First-principles data

Crystal	Symmetry	Case	Functional	Remark	Result
TbNbO4 (terbium niobate)	C2/c, No. 15	(110) slab, TbO-terminated, with O beneath	r2SCAN	-	surface energy 1.27 J/m²
diamond (carbon)	-	N(C)–S(C) center	HSE06	-	association energy (Fermi level at the valence band maximum, positive means attraction) -2.14 eV; association energy (Fermi level in the middle of the gap, positive means attraction) 2.39 eV; association energy (neutral defects, positive means attraction) 2.60 eV
In6TeO12	R-3	Mg on In's site, in the growth that favours it most	r²SCAN with HSE06 band edges	-	formation energy at the VBM for charge state +2 0.41 eV; formation energy at the VBM for charge state +1 1.18 eV; formation energy at the VBM for charge state 0 2.09 eV; formation energy at the VBM for charge state -1 3.10 eV
IrPTe	Pbca, No. 61	V(P)	r²SCAN with HSE06 band edges	further charges may be stable	no. of unpaired electrons for defect charge +1 0.00; no. of unpaired electrons for defect charge 0 1